| Crystal | Space group | Case | Functional | Remark | Result |
|---|---|---|---|---|---|
| ScAgZn2 | Fm-3m | - | HSEsol+SOC | - | density of states within about 0.2 eV of the Fermi level 0.316 states/eV per atom; mean Fermi velocity 7.003 10⁵ m/s |
| Mg$_4$CuSi | I422 | - | hybrid DFT (HSE06) | - | density of states within about 0.2 eV of the Fermi level 0.306 states/eV per atom |
| Ti$_3$VC$_2$N$_2$ | Cmmm | - | optB88-vdW | - | density of states within about 0.2 eV of the Fermi level 0.462 states/eV per atom |
| Hf$_3$NbCN$_2$ | I4mm | - | SG4 | - | density of states within about 0.2 eV of the Fermi level 0.364 states/eV per atom |
| AuCu$_6$Zn | P4/mmm | lattice fixed to that of NiCu$_6$Zn | vdW-DF3-opt1 | - | density of states within about 0.2 eV of the Fermi level 0.249 states/eV per atom |
| WMoRhPt | Pmmm | - | DFT (r2SCAN) | - | density of states within about 0.2 eV of the Fermi level 0.642 states/eV per atom; mean Fermi velocity 4.770 10⁵ m/s; shear modulus (Hill average) 164.2 GPa; Young's modulus (Hill average) 418.1 GPa; Poisson's ratio (Hill average) 0.273; longitudinal speed of sound in a polycrystal 5.721 km/s |
| HfNb$_3$C$_4$ | Pm$\bar{3}$m | - | SCAN+rVV10 | - | density of states within about 0.2 eV of the Fermi level 0.300 states/eV per atom |
| MnCoSe$_2$ | P$\bar{4}$m2 | - | r2SCAN+rVV10 | doubtful: it relaxed to a cell whose proportions differ from the given one's by over 8% | density of states within about 0.2 eV of the Fermi level 0.670 states/eV per atom; mean Fermi velocity 2.435 10⁵ m/s; spin polarisation near the Fermi level -7.55 %; largest spin moment on one atom 4.240 μB |